[PBEsol (partly with r²SCAN force constants) + T-matrix and Boltzmann transport] GaN, bismuth atom occupying a gallium lattice site, direction-averaged, defect charge +2, carrier-phonon scattering not included (remark: the same calculation in r2SCAN missed its lab check on dopants that give free carriers; the defect's scattering is probably a little low; from a small supercell, whose images affect the defect strongly): defect density threshold for 10% suppression of κph at room temperature = 3.3e+18 cm⁻³, defect density threshold for 50% suppression of κph at room temperature = 5.4e+19 cm⁻³
[HSE06 (partly with r²SCAN force constants) + T-matrix and Boltzmann transport] zinc-blende GaAs (space group F-43m), interstitial Ta, charge +2, 3 unpaired electrons, no free-carrier scattering (remark: the same calculation in r2SCAN missed its lab check on dopants that give free carriers; the defect's scattering is probably a little low; leaves out scattering by the defect's spin or reorientation): defect density threshold for 10% suppression of κph at room temperature = 7.1e+18 cm⁻³, defect density threshold for 50% suppression of κph at room temperature = 9.4e+19 cm⁻³
[r²SCAN + T-matrix and Boltzmann transport] m-HfO2, copper interstitial, direction-averaged, defect charge +1, carrier-phonon scattering not included (remark: this method missed its lab check on dopants that give free carriers; the defect's scattering is probably a little low; the host's anharmonic force constants fit less well than usual): defect density threshold for 10% suppression of κph at room temperature = 7e+19 cm⁻³
[PBEsol (partly with r²SCAN force constants) + T-matrix and Boltzmann transport] MgO, arsenic interstitial, defects of charge -1, ignoring scattering from mobile carriers (remark: the same calculation in r2SCAN missed its lab check on dopants that give free carriers; the defect's scattering is probably a little low): defect density threshold for 10% suppression of κph at room temperature = 8.8e+18 cm⁻³, defect density threshold for 50% suppression of κph at room temperature = 1.1e+20 cm⁻³
[r²SCAN + T-matrix and Boltzmann transport] AlSb (space group F-43m), Fe on Al's site, charge -1, 4 unpaired electrons, no free-carrier scattering (remark: this method missed its lab check on dopants that give free carriers; the defect's scattering is probably a little low; leaves out scattering by the defect's spin or reorientation): defect density threshold for 10% suppression of κph at room temperature = 7.9e+18 cm⁻³, defect density threshold for 50% suppression of κph at room temperature = 1.2e+20 cm⁻³
[r²SCAN + T-matrix and Boltzmann transport] C (space group Fd-3m), substitutional iron, defect charge +1, spin moment 1 μB, phonon-electron scattering not included (remark: this method missed its lab check on dopants that give free carriers; leaves out scattering by the defect's spin or reorientation): defect density threshold for 10% suppression of κph at room temperature = 1.6e+18 cm⁻³, defect density threshold for 50% suppression of κph at room temperature = 2.5e+19 cm⁻³
[r²SCAN + T-matrix and Boltzmann transport] 4H-SiC, silver atom occupying a silicon lattice site, hexagonal Si position in the 4H lattice, charge q = -1, 2 unpaired e⁻, free-carrier scattering omitted, directional avg. (remark: this method missed its lab check on dopants that give free carriers; the defect's scattering is probably a little low; leaves out scattering by the defect's spin or reorientation; may not be converged in the phonon mesh; rough, as its electronic state depends on the k-points; the force constants are rough; sensitive to a small gap between the defect's levels): defect density threshold for 10% suppression of κph at room temperature = 9.7e+17 cm⁻³, defect density threshold for 50% suppression of κph at room temperature = 2e+19 cm⁻³